First-principles data

1. D513 Cu2Al3(11-20) with 16.2 O atoms per nm², deposited at random and annealed, mean of 2 samples, 142 Å² surface cell: r2SCAN meta-GGA average interfacial Al-O bond length (added atoms to substrate) 1.78 Å, average interfacial Cu-O bond length (added atoms to substrate) 2.06 Å
2. glassy Ga2O3, Ga atom (neighbours O at 1.87, 1.91, 1.91 and 2.00 Å; H at 1.74 Å; nearest metal Ga at 2.86 Å; 1.74 Å from the defect) at an O vacancy holding one H (charge +1; as H on metal; the missing O was bonded to 3 Ga; nearest metals Ga at 1.8 Å, Ga at 1.9 Å, Ga at 2.4 Å, Ga at 3.3 Å and Ga at 3.6 Å): LAK ΔSCF on r2SCAN geometries (remark: not checked against measurements; a learned potential made the glass; without the cell's charged background, about 0.2 eV higher per unit of positive charge) Ga 2p XPS binding energy shift vs. the mean over Ga atoms in the defect-free film 0.34 eV
3. alpha-quartz SiO2 (#154), Fe_Si, charge -2, spin 2, about C2 symmetry, nucleus: Si with 4 O at 1.55 to 1.65 Å, 3.14 Å from the atom with the most spin, mean of 2 alike: r2SCAN on HSE06 geometries atomic spin population (Voronoi partitioning) 0.009 electrons
4. P-doped 2H-WSe2 (P63/mmc) with 1.56% of Se sites substituted (5.0×10²⁰ cm⁻³), bulk layered compound, periodic impurities in the neutral charge state, lattice vectors from r2SCAN+rVV10 before doping, SOC off: r2SCAN on r2SCAN+rVV10 geometries (remark: the same calculation in HSE06 missed its lab check; the sampled k-points may miss some valleys) optical (conductivity) effective mass of holes 0.982 m_e, Drude plasma frequency 0.841 eV
5. gaseous SiFI3, name: fluorotriiodosilane: ωB97X-D3(BJ) Si–F distance 1.590 Å, distance from central Si to ligand I 2.391 Å, angle F-Si-I 108 deg, angle between two Si–I bonds 111 deg
6. tetragonal (P42/nmc) Hf0.5Zr0.5O2 with Mg on 3.12% of the cation sites and compensating vacancies on 1.56% of the O sites, clamped to the polar phase's (111) plane at +1% biaxial strain, in its own lowest orientation, one quasi-random Zr16Hf15MgO63 cell: r2SCAN meta-GGA (remark: not checked against measurements; the tetragonal cell is distorted, and is tetragonal only on average) minimum pseudocubic lattice parameter 5.081 Å, second-longest pseudocubic lattice parameter 5.098 Å, longest pseudocubic lattice constant 5.207 Å
7. glassy InGaZnO4, O atom (neighbours Zn at 2.09 Å (which has 3 O), In at 2.10 Å (6 O), In at 2.25 Å (5 O), In at 2.33 Å (6 O); 2.57 Å from the defect) at an O vacancy (charge 0; the missing O was bonded to 1 In, 1 Ga and 2 Zn; nearest metals Zn at 1.5 Å, Ga at 2.0 Å, Zn at 2.3 Å, In at 2.9 Å and Ga at 3.3 Å): r2SCAN with a full core hole (remark: such values missed their lab check; a learned potential made the glass) O K-edge absorption onset shift relative to the same atom without the defect 0.09 eV, O K-edge absorption centroid shift relative to the same atom without the defect -0.29 eV
8. gas-phase dissociation InCl3(OMe2) → InCl2(OMe2) + Cl: r2SCAN-D4//ωB97X-D3(BJ) (remark: not checked against measurements) dissociation energy at 0 K 3.89 eV
9. the reaction CHCCH* + O* → CHCC* + OH* on Mo(321): r2SCAN+rVV10//rev-vdW-DF2 (remark: the same calculation in rev-vdW-DF2 missed its lab check) reaction barrier referenced to the separately adsorbed reactants 1.44 eV
10. amorphous phase of In-Ga-Zn-O with 1:3:6 cation stoichiometry, In atom (bonded to 5 O; to 6 O without the defect; 2.74 Å from the defect) at an O vacancy (charge 0; the missing O was bonded to 1 In, 2 Ga and 1 Zn; nearest metals Ga at 1.7 Å, Ga at 1.7 Å, Zn at 1.8 Å, In at 2.7 Å and Ga at 3.2 Å): HSE06 on r2SCAN geometries (remark: such values missed their lab check, which had only other elements; a learned potential made the glass) ¹¹⁵In NQCC (C_Q) 290 MHz
11. w-CoO(0001) with a bridging OH density of 5.7 × 10¹⁴ cm⁻² (Co native oxide model), full inhibitor layer of butylphosphonic acid (bound by BuPO3H2 → PC4H10O3* + H*), 1.40 nm² slab cell, inhibitor loading 2.8 molecules/nm²: r2SCAN+rVV10 (remark: this method missed its lab check on layers' densities and losses; some protons have moved; the layer with a gap isn't in its best packing) reaction energy of re-inserting the least stable molecule into the layer -2.63 eV
12. Cl atom loss from gaseous BClBr to form BBr: PBE0-D3(BJ)//ωB97X-D3(BJ) (remark: not checked against measurements) dissociation energy at 0 K 3.85 eV
13. hydroxylated monoclinic HfO2(-111), with 2.3 terminal OH and 2.3 bridging OH per nm², reaction O-H* + O-MoO2Cl* → (O)2MoO2* + HCl (later ligand exchange; following O-H* + MoO2Cl2 → O-MoO2Cl* + HCl; the grafted Mo is bonded to two O of the surface), 1.31 nm² cell: r2SCAN+rVV10 Mo–O distance for the bond formed in the reaction, in the product 2.63 Å
14. the gas-phase ion-pair formation e⁻ + Sb(vinyl)2 → Sb(vinyl)⁺ + C2H3⁻ + e⁻: r2SCAN-D4//ωB97X-D3(BJ) (remark: not checked against measurements) thermodynamic threshold energy at 0 K 10.04 eV
15. amorphous In-Ga-Zn oxide (In:Ga:Zn = 5:1:3), Zn atom (bonded to 4 O; 2.39 Å from the defect) at interstitial H (charge +1; as a hydroxyl; nearest metals Zn at 2.4 Å, In at 2.7 Å, Ga at 2.8 Å, In at 2.8 Å and Zn at 3.0 Å): LAK on r2SCAN geometries (remark: such values missed their lab check; a learned potential made the glass) nuclear quadrupole coupling constant C_Q of ⁶⁷Zn 19.4 MHz
16. diamond cubic Si (Fd-3m), Fe on Si's site, net spin 4 μB at charge 0 and 5 μB at charge -1: DD-r2SCAN (remark: the spin is unsure) total mass-weighted distortion ΔQ (0/-1) 1.31 amu^½ Å, largest single-atom relaxation between charge states 0 and -1 0.07 Å